First-principles data

[HSE06 on r²SCAN geometries] a-InGaZnO₄ cooled at a rate of 270 × 10¹² K/s, O atom (bonded to 1 In and 3 Zn; 3.26 Å from the defect) at an O vacancy (charge +2; the missing O was bonded to 2 In and 1 Ga; nearest metals In at 2.6 Å, In at 2.6 Å, Zn at 2.8 Å, In at 2.9 Å and Ga at 3.1 Å) (remark: such values missed their lab check; a learned potential made the glass): nuclear quadrupole coupling constant C_Q of ¹⁷O = 1.96 MHz